First-principles data

formula & symmetry & case & method & remark & result \\
\hline
Ni23RuO24 & P-3m1 & - & r2SCAN+U & - & net magnetization 0.04 μ_B/atom \\
triclinic Mg$_3$Hf$_5$O$_{13}$ & P-1 & (10-1) surface & r2SCAN & - & r2SCAN molecular adsorption energy of CH$_4$ -0.26 eV \\
trigonal TiGeBAsO$_8$ & P3$_1$ & - & HSE06 & - & cell volume per atom 13.0 Å^3/atom \\
ZnNi2In2Rh2SnO12 & R3 & - & r2SCAN & - & maximum on-site magnetic moment 1.50 μ_B; J$_s$ 0.11 T; abs(P(E$_F$)) 100 %; lowest energy among non-FM spin configurations, referenced to FM 15 meV per magnetic atom \\
WSiO5 & C2/c & - & HSE06 with spin-orbit coupling where it matters, at 300 K & - & density of states effective mass for electrons m$_{de}$ with the HSE06 hybrid functional 2.83 m₀ \\
tetragonal EuZn$_7$Ni$_8$(CN)$_{32}$ & I-42m & - & HSEsol & - & crystallographic density D$_x$ 2.16 g/cc; decomposition energy (negative if stable) 278 meV atom⁻¹ \\
cubic Nd$_3$Cu$_3$Sb$_4$ & I-43d & H$_\text{i}$ & r2SCAN & 4f moments left out & E$_{bind}$ (single H interstitial) -1.06 eV; volume occupied by a single inserted H atom 5.1 Å3; total magnetic moment of the cell with one extra H atom relative to the pristine cell 0.00 μ_B \\
hexagonal Cu$_6$Ga$_2$Al & P-62m & (11-21) surface & RPBE & relaxed again to a volume 9% larger than its try's & RPBE-calculated oxygen adsorption energy ΔE_O* -0.03 eV; RPBE-calculated adsorption energy E$_{ads}$ for CO -0.47 eV; RPBE ΔΔE_ads (O − CO) 0.43 eV \\